According to HSE06 on r2SCAN+rVV10 geometries, a free-standing Hf0.5Zr0.5O2 slab (parent phase: polar orthorhombic Pca21, orientation: (111), cation layers: 4) (c-axis polarization, alternating hafnium and zirconium planes, uncovered surfaces) (remark: not checked against measurements) has an energy of the parent bulk crystal relative to the bulk monoclinic (P21/c) phase of 66.5 meV per cation and a vacuum level (VL) offset of the +P face with respect to the −P face of -1.62 eV.
According to PBEsol on r2SCAN+rVV10 geometries, a free-standing (110) film of 4 cation layers cut from tetragonal (P42/nmc) HfO2 (indexed on a 3.6 × 3.6 × 5.2 Å cell, bare, held to its symmetry) (remark: not checked against measurements) has an energy of the parent bulk crystal relative to the bulk monoclinic (P21/c) phase of 134.8 meV per cation.
At the one-shot HSE06 on r2SCAN+rVV10 orbitals and geometries level, a free-standing ZrO2 slab (parent phase: polar orthorhombic Pca21, orientation: (111), cation layers: 5) (polar axis [001], replacements of 3 O by 2 N, 1 per side per 46 Å² cell) (remark: not checked against measurements) shows an energy of the parent bulk crystal relative to the bulk monoclinic (P21/c) phase of 62.4 meV per cation.